compound & symmetry & system & functional & remark & result \\
\hline
B4 zinc oxide & - & yttrium replacing zinc (YZn), charge +1, no free-carrier scattering, 1e20 defects/cm³ & r2SCAN + T-matrix and Boltzmann transport & this method missed its lab check on dopants that give free carriers; the defect's scattering is probably a little low & avg. phonon-defect relaxation rate 1/τ$_{def}$ (f = 1.5 THz) 98 ns⁻¹; avg. phonon-defect relaxation rate 1/τ$_{def}$ (f = 2 THz) 45 ns⁻¹; avg. phonon-defect relaxation rate 1/τ$_{def}$ (f = 3 THz) 42 ns⁻¹; avg. phonon-defect relaxation rate 1/τ$_{def}$ (f = 4 THz) 22 ns⁻¹ \\
a-In–Ga–Zn–O with cation ratio In:Ga:Zn = 1:3:6 & - & Zn atom (bonded to 3 O and 1 H; to 3 O without the defect; 1.91 Å from the defect) at interstitial H (charge -1; as H on metal; nearest metals Ga at 1.6 Å, Zn at 1.9 Å, Zn at 2.6 Å, Ga at 2.7 Å and Ga at 3.1 Å) & LAK on r2SCAN geometries & such values missed their lab check; a learned potential made the glass; usually not the lowest form at this charge & C_Q (e²qQ/h) of ⁶⁷Zn 43.0 MHz \\
Si (silicon) & Fd-3m, cubic & ISF lying in the (111) plane, under 2% tensile biaxial strain in the plane & LDA on r2SCAN geometries & not checked against measurements & fault energy per unit area 63.2 mJ/m² \\
gas-phase reaction BiMe2(NMe2) → BiMe2 + NMe2 & - & - & a collision-limit estimate on PBE0-D3(BJ) & not checked against measurements & log10(k∞,max/s⁻¹) at 200 °C 0.3; log10(k∞,max/s⁻¹) at 300 °C 3.6; log10(k∞,max/s⁻¹) at 400 °C 5.8 \\
gas-phase dissociation W(iPr)F5⁺ (in loosely held pieces) → WF5 + iPr⁺ & - & - & ωB97M-V//ωB97X-D3(BJ) & not checked against measurements; DFT may falsely share the charge between the ion's pieces & dissociation energy D_0 0.45 eV \\
indium-doped wurtzite Al$_{0.67}$Sc$_{0.33}$N (12.5% of cation sites) & - & stress-free, one quasi-random Al26Sc16In6N48 cell, single domain & DFT-HSE06 & not checked against measurements & C$_{11}$ 294 GPa; C$_{12}$ 143 GPa; C$_{13}$ 127 GPa; C$_{33}$ 210 GPa; C$_{44}$ 94 GPa \\
Ti-N bond-breaking reaction in wet etching of an oxidized titanium nitride surface (modeled as the cluster Ti(OH)$_{3}$-NHTi(OH)$_{3}$) by aqueous HF$_{2}$⁻ & - & 3 further explicit waters, etchant at 1 mol/L, a path on which the metal first binds the new group & ωB97M-V/C-PCM//B3LYP-D4 & this method missed its lab check; includes the metal's uptake of water; the metal may hold too few waters; forms with a further bridge, which can be much lower, were left out & G$_{rel}$ of the product complex (25 °C, reference: infinitely separated reactants) -121.8 kJ/mol \\
amorphous-phase InGaZnO$_{4}$ & - & Zn atom (bonded to 5 O; 3.69 Å from the defect) at an O vacancy holding two H (charge +2; as one H on metal and a hydroxyl; the missing O was bonded to 3 In and 1 Zn; nearest metals In at 2.0 Å, In at 2.3 Å, In at 2.4 Å, Zn at 2.4 Å and Zn at 3.0 Å) & DFT-r2SCAN & not checked against measurements; a learned potential made the glass; without the cell's charged background, about 0.2 eV higher per unit of positive charge; with the core hole its sign may differ & initial-state Zn 1s binding energy relative to the average for zinc in the defect-free film 0.35 eV; initial-state Zn 1s core-level binding energy shift relative to the same atom in the defect-free structure 0.19 eV \\